Computed values

With r2SCAN+rVV10, we obtain for a free-standing (100) film of 6 cation layers cut from polar orthorhombic (Pca21) ZrO2 (polar axis c, 1×2 cell, bare, doped with 1 La for Zr and 1 F for O per 51 Å² cell, dopants in the outermost cation layer) (remark: not checked against measurements; the doped film is only metastable) an average bond-vector distortion on doping, cation layer 1 counted from the dopant side of 0.31 angstrom, an average bond-vector distortion on doping, cation layer 2 counted from the dopant side of 0.11 angstrom, an average bond-vector distortion on doping, cation layer 3 counted from the dopant side of 0.03 angstrom, an average bond-vector distortion on doping, cation layer 4 counted from the dopant side of 0.01 angstrom, an average bond-vector distortion on doping, cation layer 5 counted from the dopant side of 0.01 angstrom and an average bond-vector distortion on doping, cation layer 6 counted from the dopant side of 0.00 angstrom.

Calculations on the aqueous cleavage of the Ge-Si bond of Ge(SiH3)(OH)F-SiH3 (a cluster model of SiGe) by water (3 further explicit waters, in pure water, associative path) with ωB97M-V/SMD//B3LYP-D4 (remark: this method missed its lab check) yield a ΔEel(separated reactants → reactant complex) of -33.5 kJ mol⁻¹, an E_elec rel. to isolated reactants (TS1, Ge-O formation, 2 × H transfer) of 20.2 kJ mol⁻¹, an electronic energy of INT1 (adduct) relative to the isolated reactants of 13.7 kJ mol⁻¹, a second-step (Ge–Si bond scission) transition-state electronic energy relative to the reactants at infinite separation of 111.1 kJ mol⁻¹, an INT2 electronic energy relative to infinitely separated reactants (bond broken, new substituent on the central atom) of 109.2 kJ mol⁻¹ and a relative electronic energy of TS3 (transfer of 2 H, separated reactants = 0) of 119.8 kJ mol⁻¹.

Calculations on a loss peak (mostly the symmetric C-H stretch of CH3 bonded to C) in the infrared difference spectrum (after less before, reacting groups only, field normal to the surface, 20 cm-1 line width) of the step ZnEt* → Zn* + Et* (earlier: ZnEt2 dissociates at its bond to Et) on clean Ir(111) surface (cell covering 1.0 square nanometres) with r2SCAN+rVV10 (remark: such values missed their lab check in r2SCAN+rVV10; noisy force constants; the product may have lower forms) yield a harmonic vibrational wavenumber ν̃ of 2986 cm^-1.

With r2SCAN with half a core hole, we obtain for an O atom (neighbours Zn at 2.08 Å (which has 4 O), In at 2.11 Å (4 O), In at 2.11 Å (5 O), In at 2.35 Å (6 O); 1.98 Å from the defect) at an O vacancy (charge +2; the missing O was bonded to 2 In and 2 Zn; nearest metals Zn at 2.1 Å, In at 2.3 Å, In at 2.3 Å, Zn at 2.4 Å and Zn at 3.5 Å) in amorphous multicomponent oxide with In, Ga and Zn cations in a mole ratio of 2:1:3 (remark: such values missed their lab check; a learned potential made the glass) an O K-edge absorption onset shift relative to the same atom without the defect of -0.33 eV and a shift in the center of gravity of the O K-edge absorption relative to the same atom without the defect of 0.01 eV.